Within r2SCAN, tetragonal ScMn4Ga8 (space group I4/mmm, #139) is found to have a mean atomic spin moment of manganese including its induced spin density of 2.53 μB.
triclinic ZnNiP2O7 (space group P-1, #2) was studied in r2SCAN+U, where its mean atomic spin moment of nickel including its induced spin density equals 2 μB.